Computed values

We ran r2SCAN on a neutral Ir-on-Sc antisite (14-fold site) in Sc3Ir2Cu in P4/mmm (24-atom cell) and found that its mean outward NN displacement Δr around the defect is -0.034 Å and its largest displacement of a host atom is 0.129 Å.